First-principles data

anatase TiO2 co-doped with 1 Sc on Ti and 1 F on O sites per 8 formula units, most stable arrangement identified, cell fully relaxed at 0 GPa
functional: LDA
remark: the same calculation in r2SCAN+rVV10 missed its lab check; these methods wrongly put other TiO2 phases below rutile
energy relative to rutile: -10.5 meV per formula unit

electron-impact ion-pair formation from gas-phase In(OH) giving In⁺ + OH⁻
functional: r2SCAN-D4//ωB97X-D3(BJ)
remark: not checked against measurements
thermochemical threshold Eth(0 K): 8.26 eV

bare W(110) surface, reaction [C5H7O2]* + Mo(NtBu)2(NMe2)2 → NMe2* + [C5H7O2]Mo(NtBu)2(NMe2)* (Mo(NtBu)2(NMe2)2 = bis(tert-butylimido)bis(dimethylamido)molybdenum) at a full inhibitor layer of acetylacetone (enol) (bound by Hacac → C5H7O2* + ½ H2; 2.7 per nm²), 1.48 nm² periodic slab model
functional: r2SCAN+rVV10
remark: not checked against measurements; a higher saddle may lie on the way
transition-state energy referenced to the reactants at infinite separation: 3.06 eV
Ea from the adsorbed state: 3.96 eV

(10-10)-cut slab of B4 (wurtzite, P63mc) AlN with 6 cationic layers and vacuum on both sides, 1 adsorbed H2O per face in a 2×1 cell (31 Å²)
functional: PBEsol on r2SCAN+rVV10 geometries
remark: not checked against measurements
energy with respect to bulk wurtzite (P63mc) and gas-phase H2O at 0 K: 72.3 meV per cation

the gas-phase reaction Hf(CH3O)(MeCp)2(CH3) + SiH3NHSiH3 → Hf(N(SiH3)2)(CH3O)(MeCp)2 + CH4, second reactant: a molecular model of an imide bridge; surface modeled: silicon nitride
functional: ωB97X-D3(BJ)
ΔS‡(298 K, 1 bar) relative to separated reactants on the singlet surface: -242.1 J/(mol K)
ZPE contribution to ΔH‡ relative to the separated reactants on the singlet surface: 5.0 kJ mol⁻¹

the reaction Ti(C2H4)(CH3)Cl2* → Ti(CH3)Cl2* + C2H4* on Al-terminated Al3Ti(110)
functional: rev-vdW-DF2
remark: this method puts whole depositions too far uphill
reaction energy for separately adsorbed reactants and products: 0.47 eV

amorphous In-Ga-Zn-O (In:Ga:Zn = 3:1:1), O atom (bonded to 2 In and 1 Ga; 3.83 Å from the defect) at interstitial H (charge +1; as a hydroxyl; nearest metals Ga at 2.6 Å, In at 2.6 Å, In at 2.6 Å, In at 3.0 Å and Zn at 3.2 Å)
functional: HSE06 on r2SCAN geometries
remark: such values missed their lab check; a learned potential made the glass
¹⁷O quadrupole coupling C_Q (eQV_zz/h): -3.29 MHz

dissociative electron attachment to gas-phase GeF(OH)2 yielding Ge(OH)2⁻ + F
functional: r2SCAN-D4//ωB97X-D3(BJ)
remark: not checked against measurements
thermochemical threshold Eth(0 K): 3.12 eV

gas-phase dissociation AlHMe2 → AlMe2 + H
functional: ωB97M-V//ωB97X-D3(BJ)
remark: not checked against measurements
BDE at 0 K: 3.69 eV

amorphous SiO2 with 4.1 OH per nm², reaction O-H* + Hf(OiPr)4 → O-Hf(OiPr)3* + iPrOH (Hf(OiPr)4 = tetraisopropoxohafnium) at a full inhibitor layer of bis(dimethylamino)dimethylsilane (bound by SiMe2(NMe2)2 + H* → SiC4H12N* + C2H7N; 2.1 per nm²), less one molecule per cell,, 1.45 nm² cell
functional: r2SCAN+rVV10
remark: not checked against measurements; one patch of a glass that a learned potential made; the reference layer relaxed to a lower form; the slab has a lower form
ΔE, separated reactants → adsorbed products: -1.77 eV

Al(CH3)3···SiH(OSiH3)3 reactant complex leading to Al(Si(OSiH3)3)(CH3)2 and CH4 in the gas phase, singlet; second reactant: a molecular model of a hydride; surface modeled: silica
functional: r2SCAN-D4//ωB97X-D3(BJ)
remark: not checked against measurements
enthalpy minus the summed enthalpies of the isolated reactants, all at 298 K: -57.2 kJ mol⁻¹

an adlayer of NH2 on Ni/Si-terminated NiSi(010) (axes b < a < c), 1.16 nm² cell
functional: rev-vdW-DF2
remark: not checked against measurements; at best metastable in rev-vdW-DF2; lies above a mixture of thinner and denser layers in rev-vdW-DF2
average formation energy per adsorbate at a coverage of 8.7 nm⁻², relative to gas-phase NH3 and H2: -0.61 eV

the gas-phase dissociative ionization e⁻ + CoF2 → CoF + F⁺ + 2 e⁻
functional: PBE0-D3(BJ)//ωB97X-D3(BJ)
remark: not checked against measurements; a ground state's spin is unsure
thermochemical threshold Eth(0 K): 22.72 eV

gaseous TiH, name: titanium monohydride
functional: ωB97M-V//ωB97X-D3(BJ)
Ti 4s contribution to the orbital from which the electron is removed in vertical ionisation: 70 %
Ti 3d contribution to the orbital from which the electron is removed in vertical ionisation: 22 %
share of the vertical-ionization hole orbital not accounted for by the isolated atoms' occupied shells: 6 %
√⟨r²⟩ of the orbital emptied upon vertical ionization: 1.9 Å

the gas-phase dissociative electron attachment e⁻ + MoOCl(NMe2) → MoCl(NMe2) + O⁻
functional: PBE0-D3(BJ)//ωB97X-D3(BJ)
remark: not checked against measurements; a ground state's spin is unsure
thermochemical threshold Eth(0 K): 4.94 eV

zircon-type hafnium silicate, germanium on the hafnium site (Ge_Hf), charge -1, spin 1/2, about C2v symmetry, nucleus: Ge with 6 O at 2.07 to 2.20 Å, part of the defect and with the most spin
functional: HSE06
remark: this charge is never the stable one; the isotropic part lacks core polarization
⁷³Ge isotropic HF parameter a: -1632 MHz
⁷³Ge anisotropic hf coupling A_aniso (A∥ = A_iso + 2A_aniso): -3.71 MHz